{"formula": "rhombohedral BaTiO3", "sg": "R3m", "case": "-1.5% biaxial strain in the (0001) plane", "lab value": "BaTiO3 (P4mm): electron mass = 6.5 m_e (n-type)", "xc": "WC", "electron effective mass [m_0]": 0.80}
{"formula": "strontium tin oxide (SrSnO3)", "sg": "Cmcm, orthorhombic", "lab value": "SrSnO3 (Pnma): optical gap = 3.88 eV (298 K, direct allowed transition, undoped, UV-visible absorption)", "xc": "r²SCAN", "calculated energy band gap [eV]": 3.14}
{"formula": "CrMoB4", "sg": "P-6m2", "xc": "PBEsol", "formation energy per atom [eV atom⁻¹]": -0.46}
{"formula": "CoNiGeSi", "sg": "P21", "xc": "PBE", "min. Co–1NN distance [Å]": 2.312, "largest Co–ligand distance in the first coordination shell [Å]": 2.887}
{"formula": "Pd8Pb3Si", "sg": "P-6m2, hexagonal", "case": "lattice parameters set to Pd8Ge3Si values", "xc": "r²SCAN", "DOS near EF (about ±0.4 eV) [states/eV per atom]": 0.335}
{"formula": "Ru6MoSi6", "sg": "P6/mmm", "xc": "PET-OMat-S (machine-learned potential)", "lowest Γ-point phonon frequency excluding acoustic modes (imaginary reported as negative) [1/cm]": -162.0}
{"formula": "silicon(IV) oxide (SiO2)", "sg": "C2/c, monoclinic", "case": "ε_[001] = -1.5%, uniaxial", "xc": "BKS (force field)", "remark": "doubtful: it relaxed to a cell whose proportions differ from the given one's by over 8%", "E_strain [meV/atom]": 0.760, "uniaxial stress σ (positive in tension) [GPa]": -1.239}
{"formula": "Hf3CrN4", "sg": "Pm-3m", "xc": "PBE", "bulk elastic modulus [GPa]": 252}
{"formula": "ordered PbHf0.5Ti0.5O3", "sg": "Imm2, orthorhombic", "xc": "LDA+U", "calculated minimum vertical band gap [eV]": 2.602}
{"formula": "hcp In", "sg": "P63/mmc", "lab value": "In (fct, I4/mmm): bulk modulus = 41.1 GPa", "xc": "PBE", "bulk elastic modulus [GPa]": 34}
{"formula": "Al6N5P", "sg": "Cm, monoclinic", "case": "-3% (001) biaxial strain, out-of-plane dimension fixed", "xc": "HSE06@PBE", "calculated minimum vertical band gap [eV]": 1.545}
{"formula": "KIn2CP", "sg": "P4mm, tetragonal", "xc": "r²SCAN", "V/N [Å³ per atom]": 25.6}